DFT results

| crystal | space group | method | result |
|---|---|---|---|
| PdPtSe2 | P21/c | r²SCAN | net magnetic moment 0.00 μB/atom |
| chalcopyrite ZnSiAs2 | I-42d | r²SCAN | volume 21.5 Å³/atom |
| InGa3Te4 | Pm | r2SCAN+rVV10 | volume 31.8 Å³/atom |
| KSrLaV2O8 | R3m | r²SCAN | net magnetic moment 0.00 μB/atom |